Calculated properties

With r²SCAN, we obtain for NaGe6 (Cmcm) an electronic density of states near the Fermi level (within about 0.4 eV) of 0.276 states/eV per atom, an isotropic shear modulus μ (Hill approximation) of 22.56 GPa, a Young's modulus (Voigt–Reuss–Hill average) of 59.44 GPa, an ω_max(Γ) of the simulation cell of 267.1 cm^-1, a Poisson's ratio (Voigt–Reuss–Hill average) of 0.317 and a polycrystalline longitudinal sound velocity of 4.152 km/s.
Calculations on Zr2TiMnS6 (R3) with r²SCAN (remark: doubtful) yield an electronic density of states near the Fermi level (within about 0.4 eV) of 0.371 states/eV per atom, a spin polarization near the Fermi level of -41.98 % and a largest on-site spin moment of 4.080 μB.
With OFR2, we obtain for a Ge_C center (site 1 of 2) in Si6C (R3m) (sublattice concentration 1/8) an electronic density of states near the Fermi level (within about 0.4 eV) of 0.076 states/eV per atom.
Calculations on a Zn_Ga center in MgHfRhGa (F-43m) (sublattice concentration 1/8) with r2SCAN+SOC yield an electronic density of states near the Fermi level (within about 0.4 eV) of 0.442 states/eV per atom.
Calculations on a neutral V_Ti center in Ti2TaB6 (P-31m) (supercell size: 54 atoms) with rMS-RPBEl yield an electronic density of states near the Fermi level (within about 0.4 eV) of 0.179 states/eV per atom.
With r²SCAN, we obtain for a neutral V_Al center (8-fold site) in Hf4Ta2Al3C3 (C2/c) (supercell size: 24 atoms) an electronic density of states near the Fermi level (within about 0.4 eV) of 0.436 states/eV per atom.
Calculations on Hf4VGa3 (I4/mcm) with GGA-PBEsol yield an electronic density of states near the Fermi level (within about 0.4 eV) of 0.955 states/eV per atom, an isotropic shear modulus μ (Hill approximation) of 59.97 GPa, a Young's modulus (Voigt–Reuss–Hill average) of 156.7 GPa, an elastic tensor component C11 of 233.5 GPa, an elastic tensor component C12 of 111.2 GPa and an elastic tensor component C13 of 75.76 GPa.
With GGA-PBEsol, we obtain for an Au_Cu center (14-fold site) in Ir3CoCu2Al6 (Pmm2) (sublattice concentration 1/8) an electronic density of states near the Fermi level (within about 0.4 eV) of 0.380 states/eV per atom, a spin polarization near the Fermi level of -3.62 %, a total spin magnetic moment of the cell of 1.507 μB and a largest on-site spin moment of 0.400 μB.
With GGA-PBEsol, we obtain for Mg9CdAu6 (P-31m) (far pair) an electronic density of states near the Fermi level (within about 0.4 eV) of 0.322 states/eV per atom and an E_int of the pair (< 0 for attraction) of -0.016 eV.
Calculations on a Ga_Ge center (8-fold site) in Y4Ni2SnGe4 (P-1) (sublattice concentration 1/12) with HSE06 yield an electronic density of states near the Fermi level (within about 0.4 eV) of 0.281 states/eV per atom.
With GGA-PBEsol, we obtain for RuWO5 (Pmma) an electronic density of states near the Fermi level (within about 0.4 eV) of 0.259 states/eV per atom, an isotropic shear modulus μ (Hill approximation) of 86.11 GPa, a Young's modulus (Voigt–Reuss–Hill average) of 226.3 GPa, a Poisson's ratio (Voigt–Reuss–Hill average) of 0.314, a polycrystalline longitudinal sound velocity of 6.861 km/s and a shear sound speed (polycrystalline) of 3.573 km/s.
With r²SCAN, we obtain for a neutral B interstitial in CaPt3B (Pm) (30-atom cell) an electronic density of states near the Fermi level (within about 0.4 eV) of 0.241 states/eV per atom.